Crystal & Case & Method & Remark & Result \\
\hline
methylated a-SiO$_{2}$ slab modeling SiOCH, bearing 2.8 Si-CH$_{3}$ groups and 1.4 OH groups per nm² & reaction O-H* + Ru(EtCp)2 → O-Ru(EtCp)* + EtCpH (Ru(EtCp)2 = bis(ethylcyclopentadienyl)ruthenium) at a full inhibitor layer of (dimethylamino)dimethyl(octyl)silane (bound by SiMe2(nOct)(NMe2) + H* → SiC10H23* + C2H7N; 0.7 per nm²), 1.45 nm² cell, gas at 10 Pa & transition-state theory on r2SCAN+rVV10 & not checked against measurements; one patch of a glass that a learned potential made; the slab may have a lower form; with estimated vibrations & Arrhenius E$_{a}$ of the reaction from the adsorbed state at 250 °C 2.26 eV; lg(A/s⁻¹) for the forward reaction of the adsorbed reactant, T = 250 °C 13.2; log10[k(250 °C)/s⁻¹] for the adsorbed precursor state reacting -8.5; log10(k$_{rev}$/s⁻¹) at 250 °C 7.4; Arrhenius activation energy of the gaseous product's desorption step, 250 °C 1.57 eV; log10 of the prefactor of desorption of the gaseous product in s⁻¹ at 250 °C 19.2 \\
β-Si$_{3}$N$_{4}$(0001) with 6.0 OH/nm² and 6.0 NH/nm² & reaction O-H* + MoO2Cl2 → O-MoO2Cl* + HCl at a full inhibitor layer of bis(dimethylamino)dimethylsilane (bound by SiMe2(NMe2)2 + H* → SiC4H12N* + C2H7N; 2.0 per nm²), less one molecule per cell,, 1.50 nm² cell, gas at 10 Pa & transition-state theory on optB88-vdW//r2SCAN+rVV10 & not checked against measurements; the slab has a lower form; with estimated vibrations & Arrhenius E$_{a}$ of the reaction from the adsorbed state at 400 °C 0.99 eV; log10[k(400 °C)/s⁻¹] for the adsorbed precursor state reacting 5.8; log10(k$_{rev}$/s⁻¹) at 400 °C 7.2; Arrhenius activation energy of the gaseous product's desorption step, 400 °C 0.54 eV; log10 of the rate coefficient for desorption of the gaseous product in s⁻¹ at 400 °C 10.8; log10 of the reaction probability per surface collision at 400 °C -4.0 \\